DD-PBE0 on HSE06 geometries run on alpha-gallium nitride, vacancy–tin complex (Va_Ga–Sn_Ga), charge +1, spin 3/2, about Cs symmetry, nucleus: Ga with 4 N at 1.93 to 1.94 Å, 1.94 Å from the atom with the most spin, mean of 2 alike (remark: the ground state is unsure) finished: CQ(⁶⁹Ga) = 9.52 MHz, N↑ − N↓ in the atom's Voronoi cell = -0.001 electrons